Q: What does HSE06-D3(BJ)//r2SCAN+rVV10 give for the reaction Ru(dmpd)* + H2 → RuH* + Hdmpd on non-crystalline HfO$_2$ (OH coverage 6.7 nm⁻²) carrying the O-Ru(dmpd)* fragment of O-H* + Ru(dmpd)2 → O-Ru(dmpd)* + Hdmpd (1.19 nm² cell) (remark: not checked against measurements; one patch of a glass that a learned potential made; the precursor's own reaction is doubtful; the reference surface relaxed to a lower form)?
A: The transition-state level, with the zero of energy at the separated reactants is 0.02 eV and the ΔE$_{rxn}$ (separated reactants → adsorbed products) is -0.19 eV.